Simulation summary

RPBE on rescaled PBEsol geometries run on cobalt metal (P6₃/mmc), unsupported 0.79-nm-thick nanosheet with (0001) faces, made, slab of 4 atomic layers, ordered O adlayer (9.6 atoms/nm²) on the top surface, 300 K, transport along [1-100] (remark: not checked against measurements; for the clean film: a lower magnetic state may have been missed) finished: ratio to the clean film's ballistic conductance (along the same crystal direction) = 0.800
DFT-HSE06 run on Ga₇AlAs₈ (F-43m), Sb_{As} defect, ordered alloy, 16e Wyckoff site, 4-fold Ga coordination, average bond length 2.46 Å finished: only stable charge = 0.00 e
harmonic transition-state theory on rev-vdW-DF2 run on the reaction Al(CH3)2Cl* → Al(CH3)Cl* + CH3* on Al-terminated θ-CuAl2(001) precovered with 1.1 iPr-amd per nm², 1.83 nm² cell, iPr-amd: N,N'-diisopropylacetamidinate (remark: this method missed its lab check on clean surfaces' barriers; may be too fast, as any rise to the separated fragments isn't counted) finished: log10 of the forward rate constant in s⁻¹ (200 °C) = 6.2, log10 of the forward rate constant in s⁻¹ (300 °C) = 7.1, log10 of the forward rate constant in s⁻¹ (400 °C) = 7.7, log10 of the reaction probability per collision from the gas (300 °C, if the layer doesn't block it) = 0.0
G0W0@ωB97X-D3(BJ)//ωB97X-D3(BJ) run on gaseous PtOF2, name: difluorooxoplatinum (remark: not checked against measurements) finished: binding energy of occupied level 1 (counted from the highest, with levels of like energy grouped) = 11.6 eV, binding energy of occupied level 2 (counted from the highest, with levels of like energy grouped) = 12.0 eV, binding energy of occupied level 3 (counted from the highest, with levels of like energy grouped) = 12.1 eV, binding energy of occupied level 4 (counted from the highest, with levels of like energy grouped) = 12.6 eV, binding energy of occupied level 5 (counted from the highest, with levels of like energy grouped) = 12.7 eV, binding energy of occupied level 6 (counted from the highest, with levels of like energy grouped) = 13.3 eV
HSE06 on r2SCAN geometries run on excess K atom in non-crystalline Ga₂O₃, charge state +1, averaged over cells (remark: not checked against measurements; a learned potential made the glass; a lower path may be missing) finished: barrier to migrate 10 Å from its lowest site = 3.25 eV
DFT-r2SCAN run on 4H-SiC (P63mc) with V on 2.78% of the C sites (1.3×10²¹ cm⁻³), periodic array of neutral dopants, site beside 4 Si (hexagonal), at the undoped r2SCAN lattice, site symmetry m, no spin-orbit coupling (remark: not checked against measurements; another form is close in energy, and other methods may prefer it) finished: calculated mean energy of the third-lowest minority-spin impurity band in the gap (above the valence band edge) = 1.80 eV, calculated bottom of the third-lowest minority-spin impurity band in the gap (above the valence band edge) = 1.72 eV, calculated top of the third-lowest minority-spin impurity band in the gap (above the valence band edge) = 1.85 eV, filling of the third-lowest minority-spin impurity band in the gap = 100 %, share on V of the third-lowest minority-spin impurity band in the gap = 59 %, share on V's neighbors of the third-lowest minority-spin impurity band in the gap = 14 %
ωB97X-D3(BJ) run on gaseous BMe3(OMe2)⁺, doublet, cation of: (dimethyl ether)trimethylboron finished: highest Hirshfeld spin population on one methyl ligand = 0.71, Hirshfeld spin population on the dimethyl ether ligand = 0.04
one-shot HSE06 on r2SCAN+rVV10 orbitals and geometries run on free-standing ZrO₂ slab (parent phase: tetragonal P42/nmc, orientation: (101), cation layers: 6), indices referred to a 3.6 × 3.6 × 5.2 Å cell, clean surfaces, 2 Sm substituting for Zr and 1 O vacancy per 45 Å² surface cell, dopants in the top cation layer (remark: not checked against measurements; the k-mesh can miss a band edge; 4f levels left out) finished: ionisation energy (face near the dopants) = 7.27 eV, ionisation energy (far face) = 7.86 eV, electron affinity (face near the dopants) = 1.79 eV, electron affinity (far face) = 2.38 eV, calculated band gap (counting any surface states) = 5.48 eV
LAK on r2SCAN geometries run on amorphous In-Ga-Zn oxide (In:Ga:Zn = 3:2:1), O atom (neighbours Ga at 1.84 Å (which has 4 O), In at 2.12 Å (5 O), In at 2.21 Å (6 O); 2.47 Å from the defect) at an O vacancy (charge 0; the missing O was bonded to 2 In and 2 Ga; nearest metals Ga at 1.7 Å, Ga at 1.8 Å, In at 2.0 Å, In at 2.4 Å and In at 3.5 Å) (remark: such values missed their lab check; a learned potential made the glass; includes a lasting rearrangement of the glass) finished: quadrupole coupling C_Q of ¹⁷O = 3.98 MHz, field-gradient asymmetry η = 0.16
r2SCAN on HSE06 geometries run on wurtzite AlN (P63mc), Be on Al's site next to Mg on Al's site, charge -1, spin 1/2, about Cs symmetry, nucleus: N with 3 Al at 1.84 to 1.87 Å and 1 Mg at 2.01 Å, 3.38 Å from the atom with the most spin, mean of 2 alike finished: net spin on the atom (in its Voronoi cell) = 0.031 electrons
DFT-HSE06 run on InGaZnO4 (P2/m), Rh on Ga's site, Ga and Zn ordered in rows, charge -1, spin 1/2, about Cs symmetry, nucleus: O with 2 Zn at 1.92 Å, 1 Ga at 1.96 Å and 1 Rh at 2.25 Å, 2.25 Å from the atom with the most spin finished: principal ¹⁷O hyperfine value (smallest in size) = -57.4 MHz, principal ¹⁷O hyperfine value (middle in size) = -57.6 MHz, principal ¹⁷O hyperfine value (largest in size) = -101 MHz, core-polarization part of the isotropic ¹⁷O hyperfine coupling = 11.1 MHz
PBEsol ΔSCF on r2SCAN+rVV10 geometries run on hydroxylated α-Al₂O₃(0001) surface with 15.3 bridging OH groups per nm², surface O atom (bonded to H and 2 Al, and to Al of the adsorbate; donating 2 H bonds to O; 0.1 Å above the adsorbate-free surface's top heavy atom) beside intact adsorbed AlH3(NEtMe2), coverage 0.73 × 10¹⁴ cm⁻² (remark: its lab check passed, but had no case like this) finished: core-level O 1s binding energy (from the vacuum level of the adsorbate-free surface, calibrated to one measured line) = 536.13 eV, core-level O 1s binding-energy shift (relative to the substrate's own line) = 1.79 eV
r2SCAN+rVV10//rev-vdW-DF2 run on reaction CH₃CH₂OH* → CH₂CH₂OH* + H* on Ru(0001) precovered with 2.9 TMM per nm², 1.02 nm² cell, tmm: trimethylenemethane (remark: the same calculation in rev-vdW-DF2 missed its lab check on clean surfaces' barriers; it binds differently on the clean surface) finished: energy of the transition state less that on the clean surface, both relative to the gas = 1.16 eV
DD-r2SCAN run on 4H-SiC (P63mc), C on Si's site next to Cl on C's site, on the hexagonal site of C and the quasi-cubic site of Si, net spin 1 μB at charge +2 and 0 μB at charge +1, in a metastable form at charge +2 (remark: such values missed their lab check) finished: vertical emission energy if radiative (electron capture at charge +2) = 0.83 eV, vertical photoionization energy (electron release from charge +1) = 2.07 eV, vertical emission energy if radiative (hole capture at charge +1) = 1.43 eV, vertical photoionization energy (hole release from charge +2) = 2.67 eV
RPBE//r2SCAN+rVV10 run on initially bare GaN(10-10), after replacing 2 N by 3 O at 2.0 places per nm², 0.99 nm² cell finished: shift of the vacuum level from the unmodified surface (against the potential deep in the slab) = 0.93 eV
r2SCAN-D4//rev-vdW-DF2 run on solid Ti(C12H21Si)2 (C12H21Si has SMILES Cc1c(C)c([Si](C)(C)C)[c-](C)c1C), molecular crystal, space group Cmce, 2 formula units per primitive cell (remark: the same calculation in rev-vdW-DF2 missed its lab check on differences between like compounds) finished: static sublimation energy (no vibrations) = 104.6 kJ/mol, sublimation enthalpy at 298 K (estimated as the static energy minus 2RT) = 99.7 kJ/mol, D4 dispersion part of the static sublimation energy = 88.2 kJ/mol
DFT-r2SCAN run on F-43m ZnTe with [Sb_Te] = 1.1×10²¹ cm⁻³ (6.25% of Te sites), ordered neutral dopants, r2SCAN+rVV10 lattice parameters of the pristine host, spin-orbit coupling neglected (remark: not checked against measurements) finished: mean energy of the Sb p level in the valence band (above the valence band edge) = -0.66 eV, bottom of the Sb p level in the valence band (above the valence band edge) = -0.93 eV, top of the Sb p level in the valence band (above the valence band edge) = -0.33 eV, filling of the Sb p level in the valence band = 100 %, share on Sb of the Sb p level in the valence band = 31 %
ωB97X-D3(BJ) run on gas-phase protolysis Pt(MeCp)(CH3)Cl2 + HCl → Pt(MeCp)Cl3 + CH4 finished: transition-state entropy at 298 K and 1 bar (relative to the separated reactants, singlet path, step 2 of 2) = -131.8 J/(mol K), zero-point contribution to the transition-state enthalpy (relative to the separated reactants, singlet path, step 2 of 2) = 6.8 kJ/mol
B3LYP-D4/C-PCM run on cluster-model (Si10, H-capped, (111)-like) corner Si(OH)-Si bond under oxidation by H₂O₂ with NH₃ in aqueous solution, nonconcerted oxidation, 3 additional explicit H₂O, 1 M preformed etchant complex (remark: this method missed its lab check; rough, as its top isn't a saddle) finished: Gibbs energy rise at 25 °C (between the two points that set ωB97M-V's barrier) = 80.6 kJ/mol
r2SCAN ΔSCF on r2SCAN+rVV10 geometries run on fluorinated m-HfO₂(001) with 7.6 bridging F/nm², Cl atom (bonded to Cl, and to Hf of the surface) of intact adsorbed Cl2, coverage 0.95 × 10¹⁴ cm⁻² (remark: not checked against measurements; one of several forms of this termination; the surface is metastable, as it has a lower form; less sure, as electrons probably drifted into a level that the hole pulls down) finished: core-level Cl 2p3/2 binding-energy shift (relative to Cl bonded to Cl in gaseous Cl2) = -0.99 eV, final-state (screening) part of the Cl 2p3/2 shift (relative to Cl bonded to Cl in gaseous Cl2) = -2.02 eV
DFT-r2SCAN run on zircon-type hafnium(IV) silicate, Niᵢ defect finished: distance from the Ni atom to its nearest neighbour, O (charge +3) = 1.83 Å, distance from the Ni atom to its nearest neighbour, O (charge +2) = 1.93 Å, distance from the Ni atom to its nearest neighbour, O (charge +1) = 1.89 Å, distance from the Ni atom to its nearest neighbour, O (charge -2) = 1.97 Å, distance from the Ni atom to its nearest neighbour, O (charge -4) = 2.06 Å
r2SCAN+rVV10 run on GaF₃(01-12) surface at a six-coordinate site, ligand transfer F* + SiHCl(CH3)2 → Cl* + SiHF(CH3)2, which hands Cl to a top Ga atom (originally bonded to 6 F), cell area 2.01 nm² finished: Bader charge of the reacting Ga atom at the transition state = 2.21 e, Bader charge of the reacting F atom at the transition state = -0.75 e, Bader charge of the reacting Si atom at the transition state = 2.89 e, Bader charge of the reacting Cl atom at the transition state = -0.75 e
ωB97M-V//ωB97X-D3(BJ) run on gas-phase dissociation SePhCl⁺ → SeCl⁺ + Ph (remark: not checked against measurements) finished: dissociation energy at 0 K = 4.24 eV
DFT-HSE06 run on zinc-blende GaP (F-43m), As on Ga's site, net spin 0 μB at charge 0 and 1 μB at charge -1 (remark: from an extrapolated curve; such values missed their lab check) finished: relaxation energy (charge -1, from the geometry of charge 0) = 0.46 eV, Huang Rhys factor (charge -1, from the geometry of charge 0) = 53